* Mo3Ir (Pm-3n), Rh substituting for Ir, 1 in 8: r2SCAN+SOC electronic density of states near the Fermi level (within about 0.4 eV) 1.047 states/eV per atom
* PtCu3RuTa (R3m): HSE03 electronic density of states near the Fermi level (within about 0.4 eV) 0.674 states/eV per atom